First-principles data

Formula, Symmetry, Method, Remark, Result
Hf3CuAl3Si2, P-62m, r2SCAN, -, states at Fermi level with spin-orbit coupling 0.15 per eV per atom; cohesive energy with spin-orbit coupling 5.24 eV/atom
CrZr3S8, R-3m, r2SCAN+rVV10, "metallic, and in good metals electrons carry most of the heat", bulk over shear modulus 2.89; longitudinal sound speed 3.91 km/s; transverse sound speed 1.90 km/s; mean sound speed 2.14 km/s; Debye temperature 228 K; minimum lattice thermal conductivity 0.55 W/(m K)
Pd7As, No. 225, r2SCAN, -, "electrons per atom (filled shells, Pd 4d) 9.3; band centre from the Fermi level (filled shells, Pd 4d) -2.62 eV; electrons per atom (filled shells, As 4s) 1.7; band centre from the Fermi level (filled shells, As 4s) -11.40 eV; electrons per atom (filled shells, As 4p) 3.1; band centre from the Fermi level (filled shells, As 4p) -5.08 eV"
Ba2Sb3, P21/c, r2SCAN+rVV10, -, energy of formation -1.06 eV/atom